DFT results

According to the learned potential PET-MAD, at its own relaxed structure and not DFT's, WON (Pmmn, No. 59) has a volume from machine-learning force field relaxation without DFT refinement of 12.03 Å^3/atom, a ΔEf (MLIP-only relaxation) of -1.043 eV/atom and a MLIP hull distance at the MLIP-optimized geometry of 266 meV atom⁻¹.
At the a learned potential, which relaxed it where DFT didn't level, vanadium monoxide (C2/m, No. 12) shows a volume from machine-learning force field relaxation without DFT refinement of 9.77 Å^3/atom, a ΔEf (MLIP-only relaxation) of -2.130 eV/atom and a MLIP hull distance at the MLIP-optimized geometry of 25 meV atom⁻¹.
At the the learned potential PET-MAD, at its own relaxed structure and not DFT's level, YBeC4 (I41/amd) shows a volume from machine-learning force field relaxation without DFT refinement of 11.07 Å^3/atom, a ΔEf (MLIP-only relaxation) of -0.052 eV/atom and a MLIP hull distance at the MLIP-optimized geometry of 226 meV atom⁻¹.
According to a learned potential, which relaxed it where DFT didn't, KPbF3 (R3c) has a volume from machine-learning force field relaxation without DFT refinement of 18.80 Å^3/atom, a ΔEf (MLIP-only relaxation) of -2.561 eV/atom and a MLIP hull distance at the MLIP-optimized geometry of 14 meV atom⁻¹.
At the a learned potential, which relaxed it where DFT didn't level, Li3NbP2 (P-3m1) shows a volume from machine-learning force field relaxation without DFT refinement of 13.12 Å^3/atom, a ΔEf (MLIP-only relaxation) of -0.664 eV/atom and a MLIP hull distance at the MLIP-optimized geometry of 245 meV atom⁻¹.
At the the learned potential PET-MAD, at its own relaxed structure and not DFT's level, K4Cu4O5 (I4/mmm, No. 139) shows a volume from machine-learning force field relaxation without DFT refinement of 18.41 Å^3/atom, a ΔEf (MLIP-only relaxation) of -0.980 eV/atom and a MLIP hull distance at the MLIP-optimized geometry of 144 meV atom⁻¹.
According to a learned potential, which relaxed it where DFT didn't, KMnF4 (C2/c) has a volume from machine-learning force field relaxation without DFT refinement of 14.96 Å^3/atom, a ΔEf (MLIP-only relaxation) of -2.885 eV/atom and a MLIP hull distance at the MLIP-optimized geometry of 49 meV atom⁻¹.
According to a learned potential, which relaxed it where DFT didn't, K2Ti2F9 (I213) has a volume from machine-learning force field relaxation without DFT refinement of 14.51 Å^3/atom, a ΔEf (MLIP-only relaxation) of -3.414 eV/atom and a MLIP hull distance at the MLIP-optimized geometry of 68 meV atom⁻¹.
At the the learned potential PET-MAD, at its own relaxed structure and not DFT's level, Li2CaRu3P3 (P4/nmm) shows a volume from machine-learning force field relaxation without DFT refinement of 16.54 Å^3/atom, a ΔEf (MLIP-only relaxation) of -0.833 eV/atom and a MLIP hull distance at the MLIP-optimized geometry of 37 meV atom⁻¹.
At the a learned potential, which relaxed it where DFT didn't level, Lu3Pt6Al5 (Immm, No. 71) shows a volume from machine-learning force field relaxation without DFT refinement of 17.13 Å^3/atom, a ΔEf (MLIP-only relaxation) of -1.080 eV/atom and a MLIP hull distance at the MLIP-optimized geometry of 100 meV atom⁻¹.
At the a learned potential, which relaxed it where DFT didn't level, Na2TlFe3O6 (P1, No. 1) shows a volume from machine-learning force field relaxation without DFT refinement of 15.88 Å^3/atom, a ΔEf (MLIP-only relaxation) of -1.582 eV/atom and a MLIP hull distance at the MLIP-optimized geometry of 83 meV atom⁻¹.
According to the learned potential PET-OMATPES, at its own relaxed structure and not DFT's, CeRe2B2 (Fddd, No. 70) has a volume from machine-learning force field relaxation without DFT refinement of 15.22 Å^3/atom, a ΔEf (MLIP-only relaxation) of -0.321 eV/atom and a MLIP hull distance at the MLIP-optimized geometry of 110 meV atom⁻¹.
According to a learned potential, which relaxed it where DFT didn't, HfMn6Zn2Ga2Sn2 (P6/mmm, No. 191) has a volume from machine-learning force field relaxation without DFT refinement of 15.79 Å^3/atom, a ΔEf (MLIP-only relaxation) of -0.137 eV/atom and a MLIP hull distance at the MLIP-optimized geometry of 49 meV atom⁻¹.
According to a learned potential, which relaxed it where DFT didn't, ZrCr4As2 (P42/mnm, No. 136) has a volume from machine-learning force field relaxation without DFT refinement of 14.19 Å^3/atom, a ΔEf (MLIP-only relaxation) of -0.324 eV/atom and a MLIP hull distance at the MLIP-optimized geometry of 121 meV atom⁻¹.
At the the learned potential PET-MAD, at its own relaxed structure and not DFT's level, Tl6GeAsO8 (P3) shows a volume from machine-learning force field relaxation without DFT refinement of 20.25 Å^3/atom, a ΔEf (MLIP-only relaxation) of -1.146 eV/atom and a MLIP hull distance at the MLIP-optimized geometry of 49 meV atom⁻¹.
At the a learned potential, which relaxed it where DFT didn't level, B7Se2 (C2/m, No. 12) shows a volume from machine-learning force field relaxation without DFT refinement of 11.38 Å^3/atom, a ΔEf (MLIP-only relaxation) of -0.123 eV/atom and a MLIP hull distance at the MLIP-optimized geometry of 17 meV atom⁻¹.